Q: What does r2SCAN meta-GGA give for LuCo₂Ge₂ (100) [I4/mmm, tetragonal] (7.7 Å film)?
A: The work function is 4.35 eV.

Task: estimate the r2SCAN meta-GGA result for the (110) surface of CuZnAs [F-43m] (6.1 Å film).
Answer: work function 4.74 eV

Q: What does GGA-PBEsol give for MgGa₂SiAs₄ (100) [I4̄2m, tetragonal] (8.7 Å film)?
A: The work function is 4.12 eV.

Task: estimate the HSE06 hybrid DFT result for ordered VTa₀.₅Nb₀.₅O₄ (010) [Immm, orthorhombic] (9.8 Å film) (remark: doubtful: the run may have ended in a false, metastable or unconverged electronic or spin state).
Answer: work function 4.79 eV

Q: What does HSE06 hybrid DFT give for a (10-10) film of MgScCu2 (about 11 Å thick (on the ordered crystal's own axes))?
A: The work function is 3.65 eV.

Q: What does HISS give for the (001) surface of Co8Au [I4/mmm] (7.1 Å film) (remark: doubtful: the run may have ended in a false, metastable or unconverged electronic or spin state)?
A: The work function is 4.24 eV.

Q: What does HSE12s give for Ti₂Ni₂Al (100) [P4/mbm, tetragonal] (13.4 Å film)?
A: The work function is 3.87 eV.

Q: What does GGA-PBEsol give for a neutral Bi-on-Te antisite (next to 2 Bi and 1 Sb) in a sheet of Bi2Sb2S3Te3 (20-atom cell) (remark: doubtful)?
A: The work function is 5.07 eV.

Task: estimate the r2SCAN meta-GGA result for La₆IrCo (101̄0) [R3̄, rhombohedral] (7.8 Å film).
Answer: work function 2.68 eV

Q: What does r²SCAN+SOC give for the (11-20) surface of Sc4GaAlN2 [P-6m2] (8.0 Å film)?
A: The work function is 2.75 eV.

Q: What does r2SCAN meta-GGA give for HoIn₃ (111) [Pm3̄m, cubic] (5.3 Å film)?
A: The work function is 3.52 eV.

Q: What does r²SCAN+rVV10 give for the (11-20) surface of Ru3Ir2Ni [P3m1] (4.0 Å film)?
A: The work function is 4.66 eV.

Q: What does HSE06 hybrid DFT give for MgIr₂O₆ (001) [P4₂/mnm, tetragonal] (9.3 Å film)?
A: The work function is 6.36 eV.

Task: estimate the HSE03 result for a (110) surface slab of IrCoCuAl (about 8 Å thick) (remark: doubtful).
Answer: work function 4.67 eV

Task: estimate the MS-B86bl result for a (110) surface slab of Ti₃WRu₂ (about 9 Å thick).
Answer: work function 4.49 eV

Q: What does DFT-LDA give for YScPd₄Sn₂ (112̄0) [R3̄m, rhombohedral] (4.6 Å film)?
A: The work function is 3.50 eV.

Task: estimate the PBEsol+SOC result for a (001) film of Sc2TaNbGe2 (about 15 Å thick).
Answer: work function 2.73 eV

Task: estimate the GGA-PBEsol result for W₂Mo₈Cr (100) [C2/m, monoclinic] (7.6 Å film).
Answer: work function 4.33 eV

Task: estimate the r2SCAN meta-GGA result for Sc₂SbTe (110) [P4/mmm, tetragonal] (14.5 Å film).
Answer: work function 3.54 eV

Task: estimate the GGA-PBEsol result for the (10-10) surface of FeCoNi2 [P-3m1] (4.3 Å film).
Answer: work function 5.04 eV

Q: What does r²SCAN+rVV10 give for the (110) surface of MgSc2Ni [P4/mmm] (6.8 Å film)?
A: The work function is 3.47 eV.

Task: estimate the optB86b-vdW result for a (101) film of PdAuAl4 (about 14 Å thick ({111} on the underlying cubic axes)).
Answer: work function 4.48 eV

Q: What does GGA-PBEsol give for Pt₂ZnGe₂ (0001) [P3̄m1, trigonal] (10.3 Å film) (remark: doubtful)?
A: The work function is 4.65 eV.

Q: What does GGA-PBEsol give for Sr₂MgIn₂ (100) [P4/mbm, tetragonal] (11.9 Å film)?
A: The work function is 2.70 eV.

Q: What does r²SCAN+SOC give for Hf₂RhAu₃ (110) [P4mm, tetragonal] (9.8 Å film)?
A: The work function is 4.61 eV.

Task: estimate the HSE06 hybrid DFT result for Y₂Pt₆Al (001) [C2/m, monoclinic] (12.0 Å film).
Answer: work function 4.63 eV

Q: What does GGA-PBEsol give for HfZrCS (112̄0) [R3m, rhombohedral] (5.0 Å film)?
A: The work function is 3.57 eV.

Task: estimate the HSE06 hybrid DFT result for the (0001) surface of Fe [R-3m] (3.9 Å film).
Answer: work function 5.21 eV
In experiments on Fe (α, Im-3m), the work function is 4.48 eV (Richardson work function, not temperature-corrected, thermionic emission).

Q: What does HSE06 hybrid DFT give for C11b MoGe₂ (100) (9.9 Å film)?
A: The work function is 4.72 eV.

Q: What does r2SCAN meta-GGA give for ScAlGe (100) [C2/m, monoclinic] (4.1 Å film)?
A: The work function is 3.58 eV.

Task: estimate the r2SCAN meta-GGA result for TiTaWAl (110) [P4mm, tetragonal] (11.5 Å film).
Answer: work function 4.84 eV

Task: estimate the GGA-PBEsol result for a (110) surface slab of Zr₄N (about 11 Å thick, with Hf for the outermost Zr).
Answer: work function 3.34 eV